Simulation summary

| compound | functional | total dipole moment [D] | ε_HOMO [eV] | calculated HOMO–LUMO gap [eV] | zero-point vibrational energy [kJ/mol] | standard absolute molar entropy, 298 K [J/(mol K)] | harmonic wavenumber of the strongest infrared band [cm^-1] |
|---|---|---|---|---|---|---|---|
| gaseous Zr(MeCp)(NEtMe)3 | PBE0-D3(BJ) | 0.56 | -5.50 | 5.23 | 1160.0 | 699 | 2958 |